Computed values

We ran HSE06 on N_O + H near the interface of amorphous Al2O3 on amorphous InGa3Zn2O8 (z = 6.3 Å into amorphous InGa3Zn2O8, with z = 0 at interface 1) (remark: one site in one model; not checked against measurements) and found that its binding energy (positive if bound) relative to interstitial H 5.5 Å into the amorphous InGa3Zn2O8 (Fermi level at the CBM of amorphous InGa3Zn2O8) is 0.72 eV.